First-principles data

Crystal  Space group  Case  Theory  Remark  Result
BiSc₃S₆  P2₁/m  Bi-site Mo  the study of a defect in HSE06 (with r2SCAN's lattice and size correction)  -  defect's donor level by HSE06, below the conduction-band bottom 1.71 eV; defect's acceptor level by HSE06, above the valence-band top 2.01 eV; defect's deepest level by HSE06, from the nearer band edge 0.69 eV
Cd₂SnSiAs₄  I-4  Si-site W  the study of a defect in HSE06 (with r2SCAN+rVV10's lattice and size correction)  -  defect's donor level by HSE06, below the conduction-band bottom 0.35 eV; defect's deepest level by HSE06, from the nearer band edge 0.35 eV
In4Sb3As  P-43m  interstitial Ga  a hydrogen-like model (on r2SCAN+rVV10's band mass)  a hydrogen-like estimate  defect's donor level by HSE06, below the conduction-band bottom 0.00 eV; defect's deepest level by HSE06, from the nearer band edge 0.00 eV
chalcopyrite MgSiAs₂  I-42d  Mg-site In  a hydrogen-like model (on r2SCAN's band mass)  a hydrogen-like estimate  defect's donor level by HSE06, below the conduction-band bottom 0.04 eV; defect's deepest level by HSE06, from the nearer band edge 0.04 eV
HfTi3O8  P2/c  V on Ti's site  the study of a defect in HSE06 (in r2SCAN's lattice)  -  defect's donor level by HSE06, below the conduction-band bottom 2.43 eV; defect's acceptor level by HSE06, above the valence-band top 2.77 eV; defect's deepest level by HSE06, from the nearer band edge 2.06 eV
ScGa₇N₈  Cm  Ga-site Mo  the study of a defect in HSE06 (with r2SCAN's lattice and size correction)  -  defect's donor level by HSE06, below the conduction-band bottom 0.07 eV; defect's deepest level by HSE06, from the nearer band edge 1.68 eV
Cu₂GaAlTe₄  I-4  Te-on-Ga antisite defect  the study of a defect in HSE06 (with r2SCAN+rVV10's lattice and size correction)  -  defect's donor level by HSE06, below the conduction-band bottom 1.22 eV; defect's acceptor level by HSE06, above the valence-band top 0.71 eV; defect's deepest level by HSE06, from the nearer band edge 0.71 eV
zinc blende GaAs  -  As-site S  a hydrogen-like model (on r2SCAN's band mass)  a hydrogen-like estimate  defect's donor level by HSE06, below the conduction-band bottom 0.01 eV; defect's deepest level by HSE06, from the nearer band edge 0.01 eV
Sc₂TiO₅  Cmc2₁  vacancy on the Ti sublattice  the study of a defect in HSE06 (with r2SCAN's lattice and size correction)  -  defect's donor level by HSE06, below the conduction-band bottom 3.70 eV; defect's acceptor level by HSE06, above the valence-band top 1.73 eV; defect's deepest level by HSE06, from the nearer band edge 2.41 eV
cubic As₄O₆  -  As-site Ge  the study of a defect in HSE06 (with r2SCAN+rVV10's lattice and size correction)  -  defect's donor level by HSE06, below the conduction-band bottom 4.69 eV; defect's acceptor level by HSE06, above the valence-band top 2.57 eV; defect's deepest level by HSE06, from the nearer band edge 2.57 eV
MgZn₂Se₃  Cc  Zn-site B  a hydrogen-like model (on r2SCAN's band mass)  a hydrogen-like estimate  defect's donor level by HSE06, below the conduction-band bottom 0.03 eV; defect's deepest level by HSE06, from the nearer band edge 0.03 eV
In₈SbAs₇  F-43m  As-site Se  a hydrogen-like model (on r2SCAN+rVV10's band mass)  a hydrogen-like estimate  defect's donor level by HSE06, below the conduction-band bottom 0.00 eV; defect's deepest level by HSE06, from the nearer band edge 0.00 eV